We ran r2SCAN+rVV10 on a surface Hf atom (bonded to 6 O, and to O of the adsorbate; 1.8 Å below the adsorbate-free surface's top heavy atom) beside intact adsorbed iPrOH on hydroxylated monoclinic HfO2(-111), with 2.3 terminal OH and 2.3 bridging OH per nm² (coverage 0.76 per nm²) and found that its shortest Hf-O bond distance is 2.07 Å, its longest Hf–O bond length is 2.25 Å and its Hf–O(ads) bond length is 2.26 Å.